Simulation summary

DD-PBE0 on HSE06 geometries gives O-site Cl complexed with Zr-site Y in monoclinic zirconium oxide (charge -1, spin 1/2, on the O site with 3 Zr at a mean 2.09 Å, about C1 symmetry, nucleus: Zr with 7 O at 2.06 to 2.29 Å, 3.11 Å from the atom with the most spin) (remark: not checked against measurements; the sign means little, as η is near 1) a quadrupole coupling eQVzz/h of ⁹¹Zr of 8.88 MHz.